Simulation summary

Formula & System & Functional & Remark & Lower limit of the common logarithm of the W(110)-to-SiO$_2$ uptake-rate ratio at 350 °C & Upper end of the range of log10(rate on W(110) / rate on SiO$_2$) for uptake at 350 °C \\
\hline
bare W(110) surface relative to amorphous SiO$_2$ with 4.1 OH nm⁻² & initial uptake of HfCl4 after the inhibitor thiophene (100 Pa; a layer with a one-molecule gap in each cell wherever it stays), 10 Pa precursor partial pressure & transition-state theory on optB88-vdW//r²SCAN+rVV10 (no better than guessing on published processes) & r2SCAN+rVV10 missed its lab check on sticking probabilities; first steps on ideal surfaces, not a film's selectivity; one patch of a glass that a learned potential made; the limits are for a further step that takes 1 s or no time; the slab has a lower form; this approach missed its lab check on selectivity; uptake on W(110) may be too high & -3.6 & 0.1 \\